| crystal | symmetry | case | method | remark | result |
|---|---|---|---|---|---|
| β-silicon nitride | P6_3/m | Ir_{Si}, charge -2, spin 1/2, about C1 symmetry, nucleus: Si with 4 N at 1.64 to 1.76 Å, 3.12 Å from the atom with the most spin | PBEsol on HSE06 geometries | the ground state is unsure; the isotropic part lacks core polarization | Fermi-contact hyperfine coupling a for silicon-29 5.53 MHz; axial component b of the ²⁹Si hyperfine tensor (A∥ = a + 2b) -1.31 MHz |
| reconstructed clean C54-TiSi2(001) after adsorption of 7.7 O per nm² | - | 1.57 nm² cell | r²SCAN+rVV10 | a rebuilt layer, which a real surface needn't reach | number of cleaved back bonds in the supercell 22 |